{"compound": "initially bare GaAs(110) surface at HCl coverage of 4.4 nm⁻²", "system": "1.35 nm² cell", "method": "r²SCAN+rVV10", "mean Bader charge before the modification (surface As bonded to 1 H of the added atoms) [e]": -0.63, "mean Bader charge after the modification (surface As bonded to 1 H of the added atoms) [e]": -0.30, "mean length of the intact back bonds to Ga before the modification (surface As bonded to 1 H of the added atoms) [Å]": 2.435, "mean length of the intact back bonds to Ga after the modification (surface As bonded to 1 H of the added atoms) [Å]": 2.439}